Computed values

compound	space group	system	theory	remark	result
diamond cubic Si	Fd-3m	Mg on Si's site, charge +1, spin 3/2, about Td symmetry, nucleus: Mg with 4 Si at 2.59 to 2.62 Å, part of the defect and with the most spin	HSE06	the isotropic part lacks core polarization	smallest-magnitude principal value of the ²⁵Mg hyperfine tensor 5.49 MHz; intermediate-magnitude principal value of the ²⁵Mg hyperfine tensor 5.49 MHz; magnesium-25 hyperfine interaction along the principal axis of strongest coupling 5.49 MHz
gaseous InEt2	-	name: diethylindium	ωB97M-V without VV10//ωB97X-D3(BJ)	not checked against measurements	mean electronic polarisability at zero frequency 15.6 Å^3
In-Ga-Zn oxide (amorphous, 1:3:2 metal atomic ratio)	-	O atom (neighbours Ga at 1.86 Å (which has 4 O), Ga at 1.88 Å (4 O), Ga at 1.89 Å (4 O)), defect-free, quenched sample 4, 1 eV broadening, energy scale calibrated to ZnO's measured peak	r²SCAN with a full core hole	such values missed their lab check; a learned potential made the glass	O K-edge XANES onset energy at σ = 0.25 Mb 533.34 eV; O K-edge XAS centroid (528–548 eV) 538.76 eV; O K-edge NEXAFS peak position (1st of 2) 535.4 eV; absorption peak position E_peak at the O K edge (peak 2 of 2) 537.8 eV
Cu(100) slab, initially bare, with O surface coverage of 1.0 atoms per square nanometre	-	removal of one surface atom as CuO(g), 1.01 nm² cell	RPBE//r²SCAN+rVV10	not checked against measurements; an upper bound	removal energy of the most easily removed site found, with surface species providing any ligands 4.68 eV
bare rutile TiO2(110)	-	ordered monolayer of the phosphonic acid C12H27O3P (R-PO(OH)2 → RPO3H* + H*, R = dodecyl, H* on a surface anion), 2.61 molecules per nm², 1 per cell	BEEF-vdW on rev-vdW-DF2 geometries	not checked against measurements; sensitive to the slab's thickness	reaction energy per molecule relative to the uncoated surface and gas-phase molecules (negative = favorable) -2.69 eV
reaction CH3CH* + O* → CH2CH* + OH* on the Ir(111) surface	-	-	harmonic transition-state theory on RPBE//rev-vdW-DF2	-	log₁₀(k1/s⁻¹), forward step, per site with θ = 1 for each adsorbed reactant, T = 200 °C 2.4; log₁₀(k1/s⁻¹), forward step, per site with θ = 1 for each adsorbed reactant, T = 300 °C 4.2; log₁₀(k1/s⁻¹), forward step, per site with θ = 1 for each adsorbed reactant, T = 400 °C 5.5; log10 of the site-normalized backward rate constant in s⁻¹ at unit coverages, 300 °C 4.9
In2O3 in the amorphous state	-	In atom (bonded to 5 O; to 6 O without the defect; 2.50 Å from the defect) at interstitial H (charge -1; as H on metal; nearest metals In at 1.8 Å, In at 2.3 Å, In at 2.5 Å, In at 2.5 Å and In at 3.2 Å)	LAK on r²SCAN geometries	such values missed their lab check, which had only other elements; a learned potential made the glass; usually not the lowest form at this charge	quadrupole coupling constant C_Q of ¹¹⁵In -192 MHz
gas-phase reaction Rh(C2H4)2(acac) → Rh(C2H4)(acac) + C2H4	-	acac: acetylacetonate	a collision-limit estimate on ωB97M(2)//PBE0-D3(BJ) with Lindemann falloff	not checked against measurements	log10 of the upper limit to the rate constant in s⁻¹ at 300 °C in 100 Pa of N2 2.2
In3AlAs4	P-43m	Sb on In's site, an ordered alloy, with the pure elements as reservoirs	rev-vdW-DF2 with HSE06 band edges	not checked against measurements	formation energy with the Fermi level at midgap 1.38 eV; defect charge state q (EF at midgap) 2 e
In-Ga-Zn oxide (amorphous, 1:1:4 metal atomic ratio)	-	In atom (bonded to 5 O; 2.65 Å from the defect) at interstitial H (charge +1; as a hydroxyl; nearest metals Zn at 2.3 Å, Zn at 2.4 Å, Zn at 2.5 Å, Zn at 2.6 Å and In at 2.7 Å)	HSE06 on r²SCAN geometries	such values missed their lab check, which had only other elements; a learned potential made the glass	quadrupole coupling constant C_Q of ¹¹⁵In 321 MHz
gas-phase dissociative ionization e⁻ + Co(CO)2(NO)(CNMe) → Co(CO)2(CNMe) + NO⁺ + 2 e⁻	-	CNMe: methyl isocyanide	PBE0-D3(BJ)//ωB97X-D3(BJ)	not checked against measurements	thermochemical threshold Eth(0 K) 11.43 eV
SiO2 (amorphous, 4.1 surface OH per nm²)	-	C atom (in C3H10N, which has no bond to the surface; bonded to 3 H and C) of reacted HNEtMe (turned into C3H10N (with H from the slab, with no bond to the surface)), coverage 0.69 per nm²	r²SCAN ΔSCF on r²SCAN+rVV10 geometries	its lab check passed, but had no case like this; one small patch, and a learned potential made the glass; the surface is metastable, as it has a lower form; other products may be lower	C 1s XPS binding energy referred to the vacuum level of the surface before adsorption and calibrated to a single measured peak 290.90 eV